First-principles data

- cubic Rb2GeBr6(110) surface (Fm-3m): r2SCAN+rVV10 surface energy 0.2 J/m2
- rhombohedral BeTi(BO3)2 (R-3): DFT-r2SCAN bulk modulus 194 GPa
- tetragonal PrCr2Si2C (P4/mmm), gap: HSE06, wavelength: 365, period: 100, width: 30, height: 150: PBEsol, with independent particles film's refractive index n at 365 nm 2.83, film's extinction coefficient k at 365 nm 2.45
- orthorhombic InSn3As (Pmn2_1): r2SCAN+rVV10 magnetic moment 0.0 μB/atom
- tetragonal Li2GeV2O8 (P-4), temperature: 300: Boltzmann equation in the hybrid HSE06 mean lattice thermal conductivity at 300 K by the Boltzmann equation in HSE06 2.16 W/(m K), lattice thermal conductivity in HSE06 at 300 K in the worst direction 2.00 W/(m K), ratio of the best direction's lattice thermal conductivity to the worst's at 300 K by the Boltzmann equation in HSE06 1.15, mean width of the phonons, as a share of their frequency, at 300 K by the Boltzmann equation in HSE06 5.93 %, share of the lattice thermal conductivity that is tunnelling between modes at 300 K by the Boltzmann equation in HSE06 16.23 %
- monoclinic Hg3As4O8 (P2_1/c), gap: own, wavelength: 193, period: 100, width: 30, height: 150: Meep, on r2SCAN+rVV10 wire-grid extinction ratio at 193 nm 26.8 dB, wire-grid transmittance at 193 nm 30 %
- orthorhombic Hg2CdSe2S (Cmc2_1): r2SCAN+rVV10 volume 28 Å³/atom
- cubic Nb12Ge3Sb (Fm-3): DFT-r2SCAN bulk modulus 182 GPa
- monoclinic Tl2BiSc5Te10(20-1) surface (C2/m): DFT-r2SCAN surface energy 0.2 J/m2
- hexagonal Bi2Ge2Te5: r2SCAN+rVV10 bulk modulus 35 GPa
- Ti2NbCN2 (R-3m): DFT-r2SCAN shear modulus 199 GPa, Young's modulus 489 GPa
- orthorhombic CaRhAl4 (Pmma), spin-orbit: if heavy: phonons alone in r2SCAN, at 300 K phonon-limited resistivity at 300 K in r2SCAN, with any correction for spin-orbit coupling 17.73 μΩ cm, mean free path of electrons at 300 K in r2SCAN, with any correction for spin-orbit coupling 13.8 nm
- cubic Ru2ZrGe (Fm-3m), temperature: 300, grain: 20: r2SCAN+rVV10 lattice thermal conductivity in its best direction at 300 K by the Boltzmann equation in r2SCAN 20.05 W/(m K), mean lattice thermal conductivity with one isotope of each element at 300 K by the Boltzmann equation in r2SCAN 25.44 W/(m K), share of the heat-carrying phonons' scattering that is by four-phonon collisions at 300 K by the Boltzmann equation in r2SCAN 10.7 %, free path beyond which half of the heat is carried at 300 K by the Boltzmann equation in r2SCAN 24.7 nm, lattice thermal conductivity along a at 300 K by the Boltzmann equation in r2SCAN 20.05 W/(m K), lattice thermal conductivity along b at 300 K by the Boltzmann equation in r2SCAN 20.05 W/(m K)
- rhombohedral Mo3C2 (R-3c): anisotropic Eliashberg theory in r2SCAN superconducting temperature by anisotropic Eliashberg theory in r2SCAN 25.5 K [measured: Mo3C2 (hexagonal, P63/mmc): superconducting temperature 8 K]
- trigonal KAl2GeAs(0001) surface (P3m1): r2SCAN+rVV10 (remark: may be polar) surface energy 0.6 J/m2
- tetragonal SrSe2 (I4/mcm): r2SCAN+rVV10 volume 27 Å³/atom